First-principles data

Cu2InRh (space group Pmm2), at the lattice parameters of RhAgCu2 | r2SCAN+SOC | DOS within ~0.2 eV of EF 0.443 states/eV per atom
AlCoMn (space group I4mm) | PBEsol+SOC | DOS within ~0.2 eV of EF 0.995 states/eV per atom | highest spin moment of any atom 2.029 Bohr magnetons | maximum on-site orbital magnetic moment (absolute value) 0.028 Bohr magnetons
Ni3Co4Ag (space group P3m1), (0001) biaxial strain, ε = -1.5% | BEEF-vdW | DOS within ~0.2 eV of EF 1.092 states/eV per atom | spin polarisation of the electronic states near the Fermi level -71.27 % | highest spin moment of any atom 1.731 Bohr magnetons | strain energy 6.865 meV atom⁻¹ | mean in-plane stress σ∥ (positive = tensile) -6.248 GPa
Al2Rh3Mo (space group P4/mmm), uniaxial strain ∥ [001]: -0.75% | DFT-PBEsol (remark: doubtful: the average over energy may be far from the value at the Fermi level itself, and can even change the other way) | DOS within ~0.2 eV of EF 0.361 states/eV per atom